Computed values

Formula  Space group  System  Functional  Remark  Result
rutile (O2Ti)  -  aluminum incorporated on the titanium sublattice paired with fluorine incorporated on the oxygen sublattice, charge +1, spin 1/2, about C1 symmetry, nucleus: Al with 5 O at 1.85 to 1.94 Å and 1 F at 1.92 Å, part of the defect, 1.94 Å from the atom with the most spin  r2SCAN on HSE06 geometries  the isotropic part lacks core polarization  ²⁷Al isotropic hyperfine coupling constant -19.6 MHz; ²⁷Al anisotropic hyperfine constant b (A∥ = a + 2b) 0.91 MHz
ZrCl4 adsorbed on β-Si3N4(0001) with 6.0 Si-H and 6.0 NH per nm²  -  coverage 0.67 per nm², intact  r2SCAN+rVV10  not checked against measurements  E_ads (negative for stable adsorption) -0.67 eV
N on O's site in amorphous Ga-Zn oxide (Ga:Zn = 1:1)  -  at an O site originally bonded to Ga at 1.86 Å, Ga at 1.87 Å, Zn at 1.93 Å  HSE06 (relaxed in HSE06)  a learned potential made the glass; not checked against measurements, and a related check on crystals missed; the RPA puts such levels lower in energy; one site in one model  E_CBM - E(+/-) 1.70 eV
cubic Sc2O3  Ia-3  Pt on Sc's site, on the 24d site with 6 O neighbours at a mean 2.12 Å  r2SCAN with HSE06 band edges  -  lower end of the stable charge-state range -3 e
Ir(111) surface with a 1/4 ML (2×2) oxygen overlayer in fcc hollow sites  -  Co atom (bonded to 7 C, and to Ir of the surface) of intact adsorbed CoCp(CO)2, adsorbate coverage of 0.98 per nm²  r2SCAN ΔSCF on r2SCAN+rVV10 geometries  its lab check passed, but had no case like this; its calibration, in a metal, may not carry over; at best metastable, as a reacted form is lower; a bond of the surface opens; less sure for a transition metal in a compound  binding energy of the Co 2p3/2 photoemission line (zero at the Fermi level, calibrated using one measured line) 778.95 eV
amorphous In-Ga-Zn oxide (In:Ga:Zn = 1:4:1)  -  In atom (bonded to 5 O; 3.49 Å from the defect) at interstitial H (charge -1; as H on metal; nearest metals Zn at 1.7 Å, Zn at 1.7 Å, Ga at 2.6 Å, Ga at 3.1 Å and In at 3.3 Å)  r2SCAN meta-GGA  not checked against measurements; a learned potential made the glass; usually not the lowest form at this charge; without the cell's charged background, about 0.2 eV higher per unit of positive charge; with the core hole its sign may differ  initial-state In 1s core-level binding energy shift relative to the In average in the defect-free film 0.53 eV; initial-state contribution to the In 1s binding energy shift, referenced to the same atom with no defect present 0.23 eV
clean NiSi(010) (Pnma setting, b the shortest axis)  -  O atom (bonded to C; one of 5 alike) of intact adsorbed Cr(CO)6, adsorbate coverage of 0.89 per nm²  r2SCAN ΔSCF on r2SCAN+rVV10 geometries  not checked against measurements; the thin slab distorts; the surface is metastable, as it has a lower form; at best metastable, as a reacted form is lower  BE(O 1s) + Φ(adsorbate-free surface) − BE(O 1s, O bonded to C in Cr(CO)6 gas) -2.39 eV; O 1s BE shift, initial-state part (adsorbate-free surface WF added, reference: O bonded to C in gas-phase Cr(CO)6) -0.54 eV; electronic relaxation part of the work-function-corrected oxygen 1s XPS shift vs. O attached to C in Cr(CO)6 vapour (Φ of the adsorbate-free surface added) -1.85 eV
the gas-phase dissociative ionization e⁻ + Cr(CO)5(NCMe) → Cr(CO)5 + MeCN⁺ + 2 e⁻  -  NCMe: acetonitrile  r2SCAN-D4//ωB97X-D3(BJ)  not checked against measurements  0 K thermochemical threshold energy 13.07 eV
chlorinated monoclinic HfO2(-111) surface at a Cl coverage of 9.2 nm⁻²  -  ligand transfer Cl* + CF3COOH → CF3COO* + HCl, which hands CF3COO to a top Hf atom (originally bonded to 4 O and 3 Cl), lateral cell area of 1.31 nm²  RPBE//r2SCAN+rVV10  not checked against measurements; includes the strain of a crowded layer  ΔE_ads before reaction (negative if bound) 0.05 eV; energy of reaction from isolated reactants to desorbed products, with the surface in its most stable structure found 0.19 eV
HfO2 in the orthorhombic Pbcn structure with 6.25% La on the cation sublattice and 1.56% charge-compensating vacancies on the O sublattice  -  epitaxially strained to the (111) plane of the polar phase at +2% biaxial strain, in its own lowest-energy orientation, single Hf30La2O63 SQS  HSE06 on r2SCAN+rVV10 geometries  not checked against measurements  energy relative to the polar o-phase (Pca2_1) film 10.8 meV per formula unit
Fe_Ti–V_O defect complex at the 180° (110) domain wall in tetragonal PbTiO3  -  a, b clamped (SrTiO3), charge +1, sites (0.5, 0.5, 0.5) and (0.5, 0.5, 0) of the non-polar high-symmetry parent cell, one defect per 91 Å² of wall area  PBEsol on r2SCAN+rVV10 geometries  not checked against measurements; the wall slides freely from some places; uncorrected for its images' field, which can attract the wall  overall energy barrier for the domain wall to pass the defect, easier direction 0.499 eV; largest overall uphill energy for the domain wall to get past the defect, harder of the two directions 0.773 eV
alpha-Al2O3  -  tungsten interstitial, overall spin moment 1 μB when the defect charge is +3, 2 μB when it is +2, metastable arrangement when it is +3  r2SCAN meta-GGA  one charge is never the lowest (negative U); the same atoms are lower as another defect; this method missed its lab check  E(3+/2+) - E_VBM 2.36 eV; E_CBM - E(3+/2+) 4.79 eV
fluorinated rutile GeO2(110), with 5.6 terminal F and 5.6 bridging F per nm², after adsorbing 1.9 HF per nm²  -  removal of one surface atom as GeF4(g), 1.07 nm² cell  rev-vdW-DF2//r2SCAN+rVV10  not checked against measurements; an upper bound; sensitive to the slab's thickness  ΔE_removal at the most favorable site found, with any ligands drawn from the surface 1.69 eV
OH-functionalized amorphous InGaZnO4 (6.9 groups/nm²)  -  reaction O-InEt2* + H2O → O-InEt(OH)* + C2H6 (co-reactant's ligand exchange; following O-H* + InEt3 → O-InEt2* + C2H6; the grafted In is bonded to two O of the surface), periodic cell with a 1.16 nm² cross section  HSE06-D3(BJ)//r2SCAN+rVV10  r2SCAN+rVV10 missed its lab check on barriers; one patch of a glass that a learned potential made; other bonds change too; the barrier may be largely the molecule's release from another site  reaction barrier with respect to the adsorbed initial state 1.37 eV; ΔETS (vs. separated reactants) 0.57 eV; reverse barrier from the adsorbed products 1.39 eV
low-cristobalite SiO2(101) (single-silanol coverage: 4.9 nm⁻²)  -  band of the Si-O stretch of OH bonded to Hf and Si (mixed with the torsion of OH bonded to Si; 2 modes per cell) at the reacting site before the step Hf-O-H* + SiH(NMe2)3 → Hf-O-SiH(NMe2)2* + HNMe2 (earlier: HfCl4 binds at O-H and loses Cl as HCl, then H2O replaces the grafted group's Cl with OH, releasing HCl (three times)), lateral cell size 1.6 nm²  r2SCAN+rVV10  not checked against measurements  IR band intensity per simulation cell (electric field along the surface normal) 35 km/mol
reconstruction of the clean β-phase Ga2O3 (010) face, decorated with 20.4 hydrogen adatoms per nm²  -  reaction 1/2 H2(g) → H(surface), lateral cell area of 1.37 nm²  r2SCAN+rVV10  not checked against measurements; a rebuilt layer, which a real surface needn't reach  ΔEr averaged over the coverage interval starting at 14.6 nm⁻² and ending at this coverage 0.18 eV
the gas-phase protolysis SiBr2(NH2)2 + NH3 → SiBr(NH2)3 + HBr  -  -  transition-state theory with Eckart tunneling on PW6B95-D3(BJ)//ωB97X-D3(BJ)  the same calculation in ωB97M-V missed its lab check on rates; a lower saddle may exist  log10 of the high-pressure-limit rate constant (cm³ molecule⁻¹ s⁻¹) at 100 °C -14.6; log10 of the high-pressure-limit rate constant (cm³ molecule⁻¹ s⁻¹) at 200 °C -14.5; log10 of the high-pressure-limit rate constant (cm³ molecule⁻¹ s⁻¹) at 300 °C -14.4; log10 of the high-pressure-limit rate constant (cm³ molecule⁻¹ s⁻¹) at 400 °C -14.3
cubic rocksalt (B1) Zn0.67Mg0.33O doped with indium on 12.5% of the cation sites, charge-balanced by vacancies on 6.25% of the cation sites  -  fully relaxed, single Zn23Mg16In6O48 SQS  r2SCAN+rVV10  -  effective coordination number of Zn 5.5; average bond distance of Zn to its bonded neighbors 2.107 Å; effective coordination number of Mg 5.9; average bond distance of Mg to its bonded neighbors 2.110 Å; effective coordination number of In 5.8; average bond distance of In to its bonded neighbors 2.158 Å
zinc-blende InP  F-43m  O on P's site next to O on P's site, charge +2, C2v symmetry, local vibrational mode: the 2nd highest of 6, shared by the defect's O and O  r2SCAN meta-GGA  the structure may be metastable in r2SCAN  Δω_harm (¹⁶O → ¹⁸O at both defect O atoms) -19.3 cm⁻¹
amorphous In-Ga-Zn-O (In:Ga:Zn = 3:1:1)  -  O atom (of a hydroxyl; neighbours In at 2.20 Å (which has 5 O), In at 2.22 Å (5 O), In at 2.40 Å (6 O); H at 1.003 Å; 1.0 Å from the defect) at interstitial H (charge +1; as a hydroxyl; nearest metals In at 2.6 Å, Ga at 2.7 Å, In at 2.7 Å, In at 2.8 Å and In at 2.8 Å)  r2SCAN with half a core hole  such values missed their lab check; a learned potential made the glass  O K-edge onset energy relative to that of the same atom in the defect-free cell 1.44 eV; ΔE_centroid (O K-edge XAS, relative to the same atom without the defect) 1.17 eV
the reaction RuOF4* + Al* → RuOF3* + AlF* on Ru(0001) precovered with 13.8 Al per nm²  -  1.02 nm² cell  RPBE//rev-vdW-DF2  the barrier may be too high, as the path starts above the reactants' lowest state; the barrier may be too low, as DFT didn't follow the whole path; the clean surface was searched harder than the layer  change in apparent activation energy relative to the clean surface, both measured from the gas phase -0.95 eV
isolated slab with 6 metal-atom layers built from bulk ferroelectric Pca21 HfO2 in the (100) orientation  -  polar axis c, 1×2 cell, bare surfaces, 1 Ce substituting for Hf per 51 Å² cell, dopants in the second cation layer  one-shot HSE06 on r2SCAN+rVV10 orbitals and geometries  not checked against measurements  solution energy per Ce from fluorite-type (C1) CeO2, precipitating monoclinic HfO2 0.486 eV per Ce
α-AlF3(01-12) at its sixfold-coordinated site  -  reaction Al* + 3 F* + 2 CH3CN(g) → Al vacancy + AlF3(CH3CN)2(g) at a top Al atom (originally bonded to 6 F), lateral cell area of 1.92 nm²  ωB97M-V//r2SCAN+rVV10  not checked against measurements  overall energy of reaction per atom etched 3.70 eV
CuCl2(001)  -  reaction Cu* + 2 Cl* + iPrOH(g) → Cu vacancy + CuCl(OiPr)(g) + HCl(g) at a top Cu atom (originally bonded to 4 Cl), lateral cell area of 1.67 nm²  RPBE//r2SCAN+rVV10  r2SCAN+rVV10 missed its lab check on which materials etch; a lower magnetic state may exist; its electronic state is in doubt  overall energy of reaction per atom etched 1.79 eV
wurtzite GaN  P63mc  Sc on Ga's site, charge 0, atom: Ga with 4 N at 1.94 to 1.97 Å, 5.1 Å from the defect  HSE06 ΔSCF on r2SCAN geometries  such values missed their lab check, which had only other elements  ΔEB(Ga 2p) relative to the perfect crystal 0.06 eV
HfO4Zr  #7  nitrogen incorporated on the oxygen sublattice paired with tungsten incorporated on the hafnium sublattice, polar orthorhombic phase, Hf and Zr in alternate (001) planes, charge -1, spin 1, on the O site with 2 Hf and 2 Zr at a mean 2.19 Å, about C1 symmetry, nucleus: Zr with 6 O at 2.07 to 2.27 Å and 1 N at 2.09 Å, 3.4 Å from the atom with the most spin  DD-PBE0 on HSE06 geometries  -  atomic spin population (Voronoi partitioning) 0.013 electrons
Co(0001) (clean surface)  -  surface Co atom (bonded to H and 9 Co, and to C of the adsorbate; 0.1 Å above the adsorbate-free surface's top heavy atom) beside intact adsorbed AlEt3, adsorbate coverage of 1.19 per nm²  RPBE ΔSCF on r2SCAN+rVV10 geometries  its lab check passed, but had no case like this; partly dissociated, with a bond stretched by over 18%; its calibration, in a metal, may not carry over; at best metastable, as a reacted form is lower; about the mean of a spin-split line  binding energy of the Co 2p3/2 photoemission line (zero at the Fermi level, calibrated using one measured line) 778.14 eV
bare Cu(111)  -  O atom (bonded to C and Ge, and to Cu of the surface; O-C 1.43 Å, O-Ge 1.87 Å, O-surface Cu 2.04 Å) of intact adsorbed Ge(OMe)4, coverage 1.14 per nm²  r2SCAN+rVV10  at best metastable, as a reacted form is lower  perpendicular height above the outermost heavy atom of the adsorbate-free substrate 2.1 Å
O vacancy in the vicinity of the a-InGaZnO4/a-SiO2 interface  -  depth in a-InGaZnO4 = 0.7 Å, relative to interface 2  r2SCAN meta-GGA  one site in one model; one charge is only metastable; includes a wider rearrangement of the stack; the same calculation in HSE06 missed its lab check  thermodynamic charge-state transition energy (0/-2) measured from the valence band top of amorphous InGaZnO4 3.25 eV; thermodynamic charge-state transition energy (-1/-2) measured from the valence band top of amorphous InGaZnO4 3.03 eV
Mo(PF3)6/N2O process for Mo, Mo(PF3)6(g) + 2 N2O(g) → Mo(s) + 2 POF3(g) + 4 PF3(g) + 2 N2(g)  -  -  RPBE//rev-vdW-DF2  this method missed its lab check, putting depositions too far uphill  ΔE_elec of reaction -4.09 eV; Gibbs free energy of reaction at 200 °C and 1 bar partial pressure of each gas -8.37 eV; Gibbs free energy of reaction at 300 °C and 1 bar partial pressure of each gas -9.17 eV; Gibbs free energy of reaction at 400 °C and 1 bar partial pressure of each gas -9.97 eV
AlN  -  calcium incorporated on the aluminum sublattice paired with zirconium incorporated on the aluminum sublattice, charge +1, spin 1/2, about C1 symmetry, nucleus: N with 3 Al at 1.90 to 1.94 Å and 1 Ca at 2.19 Å, with the most spin  PBEsol on HSE06 geometries  -  ¹⁴N isotropic hyperfine coupling constant 16.0 MHz; nitrogen-14 anisotropic hyperfine parameter (A∥ − a)/2 25.5 MHz; ¹⁴N quadrupole coupling constant e²qQ/h 3.16 MHz; atomic spin population (Voronoi partitioning) 0.539 electrons
aqueous-phase Si–Cl bond breaking induced by the HF2⁻ ion in Si(SiH3)3–Cl (model cluster for halogen-etched silicon)  -  no extra explicit H2O, [etchant] = 1 M, associative mechanism  B3LYP-D4/C-PCM  this method missed its lab check; rough, as its top isn't a saddle; with so few waters the barrier may be far off  rise in G at 25 °C evaluated between the same two points as the ωB97M-V barrier 30.3 kJ/mol